First-principles data

According to PBE0-1/3, Li3MoO3F3 (space group #146) has a calculated band gap of 7.16 eV.

According to OFR2, MoRuAg (space group #107) has a calculated band gap of 0.00 eV.

At the DSH level, In2PbI6 (space group #146) shows a calculated band gap of 2.00 eV.

At the HISS level, TaO (tantalum monoxide) (space group #166) (P = 4 GPa) shows a calculated band gap of 0.00 eV.

At the HSE06 level, Zn4S3Se (space group P-4m2) (at 16 GPa) shows a calculated band gap of 3.60 eV.

At the HSE12s level, rhombohedral potassium niobate (space group #160) (+2% biaxial strain in (11-20), no Poisson relaxation) shows a calculated band gap of 4.08 eV.

At the HSE06 level, CaAuF5 (space group P-1) (+1% biaxial strain in the (001) plane) shows a calculated band gap of 4.50 eV.

At the HISS level, Sc3S2 (space group #166) shows a calculated band gap of 0.00 eV.

At the r2SCAN level, LaCoSn5 (space group P4/mmm) shows a calculated band gap of 0.00 eV.

According to MGGAC, SbSeI (antimony selenoiodide) (space group #156) has a calculated band gap of 1.58 eV. In experiments on SbSeI (Pnma), the optical gap is 1.63 eV (optical absorption).

At the HISS level, Zn4SSe2Te (space group Pmm2) shows a calculated band gap of 2.48 eV.

According to HSE06, Ca2S5O (space group #5) has a calculated band gap of 1.88 eV.

According to OFR2, HfAsP (space group #129) has a calculated band gap of 0.00 eV.

At the TASK level, MgCaO2 (space group #59) shows a calculated band gap of 6.07 eV.

According to r2SCAN+rVV10, Sb2BiPTe2Se4 (space group #8) has a calculated band gap of 0.47 eV.

According to r2SCAN, Y2GaP (space group C2/m) has a calculated band gap of 0.00 eV.